HSE06 hybrid DFT gives the (Ti_Hf + Vac_O) complex in HfO2 (hafnia) (Pca21, no. 29) (charge -2, spin 1, on the O site with 4 Hf at a mean 2.18 Å, about C1 symmetry, nucleus: Hf with 7 O at 2.05 to 2.23 Å, 3.5 Å from the atom with the most spin) (remark: hardly checked against measurements for such a metal; the electron may be partly the host's own; the isotropic part lacks core polarization) a smallest-magnitude principal value of the ¹⁷⁷Hf hyperfine tensor of 4.70 MHz, an intermediate-magnitude principal value of the ¹⁷⁷Hf hyperfine tensor of 5.04 MHz and a ¹⁷⁷Hf principal hyperfine coupling constant (largest in magnitude) of 5.30 MHz.